Task: estimate the TM result for K2TiO3 [Imm2].
Answer: volume 15 Å3/atom

Task: estimate the DFT (r2SCAN) result for C₅Si₃TiW [P3m1] (uniaxially strained by -2.4% along [11-20]).
Answer: cell length a 3.130 Å, c lattice constant 13.51 Å and calculated density 5.539 g/cm^3

Q: What does r2SCAN+SOC give for NbRhPtZn [I-4m2]?
A: The calculated band gap is 0.0 eV.

Task: estimate the DFT (LDA) result for HgPbSe₂ [P-4m2].
Answer: volume 32 Å3/atom

Task: estimate the hybrid DFT (HSE06) result for CsNa₂Sb [R3m] (remark: doubtful: it includes the strain energy of another functional's geometry).
Answer: formation energy -0.5 eV per atom

Task: estimate the hybrid DFT (HSE06) result for Mn₂O₆Zr [P-31m] (remark: not the ground state).
Answer: cell length a 4.837 Å, c lattice constant 4.556 Å, calculated density 5.345 g/cm^3, mean NN distance 1.902 Å, shortest Mn nearest-neighbour distance 1.876 Å and first-shell Mn bond distance (max.) 1.876 Å

Task: estimate the hybrid DFT (HSE06) result for Ni₂Ti₃W [P4/mmm] (using the Ti₃WIr₂ cell parameters).
Answer: near-Fermi-level density of states (DOS, window half-width ≈ 0.2 eV) 0.801 states/eV per atom

Q: What does DFT (LDA) give for Mg₂Zr₃ [R-3m] (using the Ti₃Mg₂ cell parameters)?
A: The calculated band gap is 0.0 eV.